DFT results

When monoclinic Sr2SnF8 (C2/m) is calculated with SevenNet-0 (machine-learned potential), the volume is 16.5 Å³/atom. We ran rev-vdW-DF2 on rhombohedral AlSe (R-3m) and found that its energy relative to the R3m structure is 5.41 meV/atom. We ran HSE06+BSE on SrS2 (I4/mcm) and found that its binding energy of the lowest direct exciton is 0.463 eV and its refractive index at 589 nm with excitons is 2.455. We ran DFT-LDA on TiCoSb (P4/nmm) and found that its volume is 15.6 Å³/atom. When hcp Ar (at 4 GPa) is calculated with PBEsol+D3(BJ), the lowest optical phonon at the zone centre (negative if imaginary) is 70.82 cm⁻¹. We ran WC on tetragonal K2TlVSe4 (I-42m) (-2% uniaxial strain along [001]) and found that its calculated smallest direct gap is 1.244 eV. We ran GGA-PBEsol on orthorhombic NbHfB2 (Amm2) and found that its resistivity at 300 K is 13.2 μΩ cm. We ran rVV10 on trigonal ZrMoGeS6 (P3m1) and found that its bulk modulus is 43 GPa. When hexagonal WTi5C6 (P-6m2) is calculated with HSE06 hybrid DFT, the density of states within about 0.4 eV of the Fermi level is 0.230 states/eV per atom. We ran rMS-RPBEl on rhombohedral NbMoCN (R3m) (at 10 GPa) and found that its calculated band gap is 0.00 eV. We ran SOGGA on tetragonal WRuNi2 (I4/mmm) and found that its calculated band gap is 0.00 eV. When orthorhombic SnGe4 (Imma) (+2.4% biaxial strain in the (100) plane, other dimensions held) is calculated with SOGGA, the density of states within about 0.2 eV of the Fermi level is 0.089 states/eV per atom.